Simulation summary

| Crystal | Symmetry | Case | Method | Surface energy [J/m2] |
|---|---|---|---|---|
| In4GaAs5 | R3m | (11-20) surface, 8.5 Å film | DFT-PBEsol | 0.53 |